First-principles data

Mn2Rh3Ge [P-3m1], at 9 GPa by hybrid DFT (HSE06) -> density of states within about 0.2 eV of the Fermi level 0.173 states/eV per atom, spin polarisation near the Fermi level 19.86 %, largest spin moment on one atom 4.127 μB